With DFT-LDA, we obtain for polar orthorhombic (Pca21) HfO2 with Lu on 6.25% of the cation sites and compensating vacancies on 1.56% of the O sites ((001) film at 0% biaxial strain, one quasi-random Hf30Lu2O63 cell, uniform polarization reversal with the polar and spacer layers swapping roles) (remark: not checked against measurements) a polarization reversal barrier of 61.8 meV per formula unit, a total energy change on polarization reversal with the dopant configuration frozen of 15.5 meV per formula unit and a c-axis spontaneous polarization, half the polarization change on switching of 52.2 μC/cm2.

With r2SCAN meta-GGA, we obtain for polar orthorhombic ZrO2 (space group 29) with cation-site Lu at 6.25% and compensating O vacancies on 1.56% of the O sublattice ((001) film at +2% biaxial strain, one quasi-random Zr30Lu2O63 cell, uniform polarization reversal with oxygen crossing the cation planes, through Pbcm) (remark: not checked against measurements) a polarization reversal barrier of 159.6 meV per formula unit, a total energy change on polarization reversal with the dopant configuration frozen of 2.5 meV per formula unit and a c-axis spontaneous polarization, half the polarization change on switching of 71.0 μC/cm2.

With r2SCAN+rVV10, we obtain for wurtzite AlN co-doped with Zn (8.33% of cation sites) and Zr (8.33% of cation sites) ((0001) film at 0% biaxial strain, one quasi-random Al40Zn4Zr4N48 cell, uniform polarization reversal through the layered hexagonal structure) (remark: not checked against measurements) a polarization reversal barrier of 358.0 meV per formula unit, a total energy change on polarization reversal with the dopant configuration frozen of 1.0 meV per formula unit and a c-axis spontaneous polarization, half the polarization change on switching of 125.2 μC/cm2.

Calculations on Y,Gd-codoped polar orthorhombic (Pca2_1) HfO2 with Y on 6.25% and Gd on 6.25% of the cation sites and compensating vacancies on 3.12% of the O sites (stress-free, one quasi-random Hf28Y2Gd2O62 cell, uniform polarization reversal with the polar and spacer layers swapping roles) with HSE06 on r2SCAN+rVV10 geometries (remark: not checked against measurements) yield a polarization reversal barrier of 44.3 meV per formula unit.

Calculations on the polar Pca2₁ phase of HfO2 with 6.25 cat.% Ca and 12.5 cat.% Nb (stress-free, one quasi-random Hf26Nb4Ca2O64 cell, uniform polarization reversal with oxygen crossing the cation planes, through Pbcm) with GGA-PBEsol (remark: not checked against measurements) yield a polarization reversal barrier of 146.6 meV per formula unit, a total energy change on polarization reversal with the dopant configuration frozen of 2.5 meV per formula unit and a c-axis spontaneous polarization, half the polarization change on switching of 69.2 μC/cm2.

With r2SCAN meta-GGA, we obtain for wurtzite GaN co-doped with Mg (6.25% of cation sites) and Mo (2.08% of cation sites) (stress-free, one quasi-random Ga44Mg3MoN48 cell, uniform polarization reversal through the layered hexagonal structure) (remark: not checked against measurements) a polarization reversal barrier of 418.8 meV per formula unit, a total energy change on polarization reversal with the dopant configuration frozen of -3.2 meV per formula unit and a c-axis spontaneous polarization, half the polarization change on switching of 131.9 μC/cm2.

With GGA-PBEsol, we obtain for polar orthorhombic ZrO2 (space group 29) with cation-site Ga at 6.25% and compensating O vacancies on 1.56% of the O sublattice ((111) film at 0% biaxial strain, one quasi-random Zr30Ga2O63 cell, lowest unconstrained path found for polarization reversal in 32 formula units) (remark: not checked against measurements) a polarization reversal barrier of 23.8 meV per formula unit.

Calculations on polar orthorhombic ZrO2 (space group 29) with cation-site La at 6.25% and compensating O vacancies on 1.56% of the O sublattice ((001) film at -2% biaxial strain, one quasi-random Zr30La2O63 cell, lowest unconstrained path found for polarization reversal in 32 formula units) with GGA-PBEsol (remark: not checked against measurements) yield a polarization reversal barrier of 28.2 meV per formula unit.

Calculations on wurtzite GaN with Be on 8.33% of the cation sites and Ge on 8.33% of the cation sites (stress-free, one quasi-random Ga40Be4Ge4N48 cell, uniform polarization reversal through the layered hexagonal structure) with r2SCAN+rVV10 (remark: not checked against measurements) yield a polarization reversal barrier of 453.5 meV per formula unit, a total energy change on polarization reversal with the dopant configuration frozen of -0.9 meV per formula unit and a c-axis spontaneous polarization, half the polarization change on switching of 136.7 μC/cm2.

With r2SCAN meta-GGA, we obtain for polar orthorhombic (Pca21) HfO2 with Nd on 6.25% of the cation sites and compensating vacancies on 1.56% of the O sites ((001) film at 0% biaxial strain, one quasi-random Hf30Nd2O63 cell, lowest unconstrained path found for polarization reversal in 32 formula units) (remark: not checked against measurements) a polarization reversal barrier of 33.4 meV per formula unit.

Calculations on wurtzite AlN with Ca on 16.7% of the cation sites and Hf on 16.7% of the cation sites ((0001) film at 0% biaxial strain, one quasi-random Al32Ca8Hf8N48 cell, lowest unconstrained path found for polarization reversal in 48 formula units) with r2SCAN meta-GGA (remark: not checked against measurements) yield a polarization reversal barrier of 36.7 meV per formula unit.

Calculations on the polar Pca2₁ phase of HfO2 with 6.25 cat.% Sr and 6.25 cat.% Mo (stress-free, one quasi-random Hf28Sr2Mo2O64 cell, uniform polarization reversal through the tetragonal structure) with HSE06 on r2SCAN+rVV10 geometries (remark: not checked against measurements) yield a polarization reversal barrier of 12.6 meV per formula unit.

With r2SCAN+rVV10, we obtain for cation–anion codoped Pca2₁ ZrO2 (La on 3.12% of cation sites, Cl on 1.56% of anion sites) (stress-free, one quasi-random Zr31LaO63Cl cell, lowest unconstrained path found for polarization reversal in 32 formula units) (remark: not checked against measurements; the saddle is unconfirmed) a polarization reversal barrier of 49.0 meV per formula unit.

Calculations on polar orthorhombic (Pca21) Hf0.25Zr0.75O2 with Ba on 3.12% of the cation sites and compensating vacancies on 1.56% of the O sites (stress-free, one quasi-random Zr24Hf7BaO63 cell, uniform polarization reversal with oxygen crossing the cation planes, through Pbcm) with DFT-LDA (remark: not checked against measurements) yield a polarization reversal barrier of 133.3 meV per formula unit, a total energy change on polarization reversal with the dopant configuration frozen of 0.2 meV per formula unit and a c-axis spontaneous polarization, half the polarization change on switching of 63.3 μC/cm2.

With r2SCAN+rVV10, we obtain for wurtzite GaN co-doped with Mg (12.5% of cation sites) and Sn (12.5% of cation sites) (stress-free, one quasi-random Ga36Mg6Sn6N48 cell, uniform polarization reversal through the layered hexagonal structure) (remark: not checked against measurements) a polarization reversal barrier of 366.6 meV per formula unit, a total energy change on polarization reversal with the dopant configuration frozen of -1.9 meV per formula unit and a c-axis spontaneous polarization, half the polarization change on switching of 127.6 μC/cm2.

With HSE06 on r2SCAN+rVV10 geometries, we obtain for cation–anion codoped Pca2₁ Hf0.5Zr0.5O2 (Sc on 6.25% of cation sites, H on 3.12% of anion sites) (stress-free, one quasi-random Hf15Zr15Sc2O62H2 cell, uniform polarization reversal with oxygen crossing the cation planes, through Pbcm) (remark: not checked against measurements) a polarization reversal barrier of 170.4 meV per formula unit.

Calculations on polar orthorhombic (Pca21) Hf0.75Zr0.25O2 with Gd on 6.25% of the cation sites and compensating vacancies on 1.56% of the O sites (stress-free, one quasi-random Hf23Zr7Gd2O63 cell, uniform polarization reversal through the tetragonal structure) with GGA-PBEsol (remark: not checked against measurements; the tetragonal structure is distorted) yield a polarization reversal barrier of 55.4 meV per formula unit, a total energy change on polarization reversal with the dopant configuration frozen of 20.4 meV per formula unit and a c-axis spontaneous polarization, half the polarization change on switching of 49.4 μC/cm2.

With GGA-PBEsol, we obtain for wurtzite AlN with Zn on 8.33% of the cation sites and Ti on 8.33% of the cation sites ((0001) film at +1% biaxial strain, one quasi-random Al40Zn4Ti4N48 cell, lowest unconstrained path found for polarization reversal in 48 formula units) (remark: not checked against measurements) a polarization reversal barrier of 74.7 meV per formula unit.

Calculations on the polar Pca2₁ phase of HfO2 with 6.25 cat.% Mg and 12.5 cat.% Nb (stress-free, one quasi-random Hf26Nb4Mg2O64 cell, lowest unconstrained path found for polarization reversal in 32 formula units) with r2SCAN meta-GGA (remark: not checked against measurements) yield a polarization reversal barrier of 52.6 meV per formula unit.

With r2SCAN+rVV10, we obtain for polar orthorhombic (Pca21) ZrO2 with Mg on 6.25% of the cation sites and compensating vacancies on 3.12% of the O sites ((001) film at 0% biaxial strain, one quasi-random Zr30Mg2O62 cell, uniform polarization reversal with the polar and spacer layers swapping roles) (remark: not checked against measurements; the polar phase is strongly distorted) a polarization reversal barrier of 30.5 meV per formula unit, a total energy change on polarization reversal with the dopant configuration frozen of 27.1 meV per formula unit and a c-axis spontaneous polarization, half the polarization change on switching of 40.1 μC/cm2.

Calculations on the polar Pca2₁ phase of Hf0.5Zr0.5O2 with 6.25 cat.% La and 6.25 cat.% Ta ((001) film at -2% biaxial strain, one quasi-random Hf14Zr14La2Ta2O64 cell, uniform polarization reversal with the polar and spacer layers swapping roles) with r2SCAN meta-GGA (remark: not checked against measurements) yield a polarization reversal barrier of 47.4 meV per formula unit, a total energy change on polarization reversal with the dopant configuration frozen of -4.3 meV per formula unit and a c-axis spontaneous polarization, half the polarization change on switching of 55.9 μC/cm2.

Calculations on polar orthorhombic (Pca21) ZrO2 with Sn on 6.25% of the cation sites ((111) film at 0% biaxial strain, one quasi-random Zr30Sn2O64 cell, uniform polarization reversal with the polar and spacer layers swapping roles) with GGA-PBEsol (remark: not checked against measurements) yield a polarization reversal barrier of 38.1 meV per formula unit, a total energy change on polarization reversal with the dopant configuration frozen of 0.0 meV per formula unit and a c-axis spontaneous polarization, half the polarization change on switching of 52.5 μC/cm2.

Calculations on polar orthorhombic HfO2 (space group 29) with cation-site Be at 3.12% and compensating O vacancies on 1.56% of the O sublattice ((111) film at +2% biaxial strain, one quasi-random Hf31BeO63 cell, uniform polarization reversal with oxygen crossing the cation planes, through Pbcm) with r2SCAN meta-GGA (remark: not checked against measurements) yield a polarization reversal barrier of 213.8 meV per formula unit, a total energy change on polarization reversal with the dopant configuration frozen of 22.8 meV per formula unit and a c-axis spontaneous polarization, half the polarization change on switching of 77.3 μC/cm2.

With DFT-LDA, we obtain for wurtzite AlN with Ca on 8.33% of the cation sites and Zr on 8.33% of the cation sites ((0001) film at +2% biaxial strain, one quasi-random Al40Ca4Zr4N48 cell, lowest unconstrained path found for polarization reversal in 48 formula units) (remark: not checked against measurements) a polarization reversal barrier of 60.9 meV per formula unit.

Calculations on wurtzite ZnO doped with Si (2.08% of cation sites), charge-compensated by cation vacancies (2.08% of cation sites) (stress-free, one quasi-random Zn46SiO48 cell, lowest unconstrained path found for polarization reversal in 48 formula units) with HSE06 on r2SCAN+rVV10 geometries (remark: not checked against measurements) yield a polarization reversal barrier of 48.1 meV per formula unit.

Calculations on wurtzite ZnO doped with 8.33% Be on the cation sites ((0001) film at 0% biaxial strain, one quasi-random Zn44Be4O48 cell, lowest unconstrained path found for polarization reversal in 48 formula units) with HSE06 on r2SCAN+rVV10 geometries (remark: not checked against measurements) yield a polarization reversal barrier of 53.2 meV per formula unit.

With HSE06 on r2SCAN+rVV10 geometries, we obtain for polar orthorhombic HfO2 (space group 29) with cation-site Ca at 6.25% and compensating O vacancies on 3.12% of the O sublattice ((111) film at +2% biaxial strain, one quasi-random Hf30Ca2O62 cell, uniform polarization reversal with oxygen crossing the cation planes, through Pbcm) (remark: not checked against measurements) a polarization reversal barrier of 181.3 meV per formula unit.

With r2SCAN+rVV10, we obtain for the polar Pca2₁ phase of HfO2 with 6.25 cat.% Al and 6.25 cat.% Nb ((001) film at 0% biaxial strain, one quasi-random Hf28Al2Nb2O64 cell, uniform polarization reversal through the tetragonal structure) (remark: not checked against measurements; the tetragonal structure is distorted) a polarization reversal barrier of 51.1 meV per formula unit, a total energy change on polarization reversal with the dopant configuration frozen of 3.1 meV per formula unit and a c-axis spontaneous polarization, half the polarization change on switching of 49.2 μC/cm2.

Calculations on polar orthorhombic (Pca21) Hf0.5Zr0.5O2 with Sc on 12.5% of the cation sites and Mo on 6.25% of the cation sites (stress-free, one quasi-random Hf13Zr13Sc4Mo2O64 cell, lowest unconstrained path found for polarization reversal in 32 formula units) with HSE06 on r2SCAN+rVV10 geometries (remark: not checked against measurements) yield a polarization reversal barrier of 18.0 meV per formula unit.

With GGA-PBEsol, we obtain for the polar Pca2₁ phase of HfO2 with 3.12 cat.% Sr and 6.25 cat.% Ta (stress-free, one quasi-random Hf29Ta2SrO64 cell, uniform polarization reversal with the polar and spacer layers swapping roles) (remark: not checked against measurements; another path to the same state is lower) a polarization reversal barrier of 75.5 meV per formula unit.

Calculations on wurtzite Zn0.67Mg0.33O doped with Hf (4.17% of cation sites), charge-compensated by cation vacancies (4.17% of cation sites) (stress-free, one quasi-random Zn28Mg16Hf2O48 cell, uniform polarization reversal through the layered hexagonal structure) with r2SCAN meta-GGA (remark: not checked against measurements) yield a polarization reversal barrier of 22.4 meV per formula unit, a total energy change on polarization reversal with the dopant configuration frozen of -2.6 meV per formula unit and a c-axis spontaneous polarization, half the polarization change on switching of 65.9 μC/cm2.

With HSE06 on r2SCAN+rVV10 geometries, we obtain for wurtzite AlN co-doped with Mg (8.33% of cation sites) and Ti (8.33% of cation sites) ((0001) film at +1% biaxial strain, one quasi-random Al40Mg4Ti4N48 cell, lowest unconstrained path found for polarization reversal in 48 formula units) (remark: not checked against measurements) a polarization reversal barrier of 73.5 meV per formula unit.